* CoNi2Ir (No. 123): RPA@PBEsol (remark: doubtful: it includes the strain energy of another functional's geometry) enthalpy of mixing ΔH_mix from the Pm-3m end members CoIr3 and CoNi3 29.71 meV/atom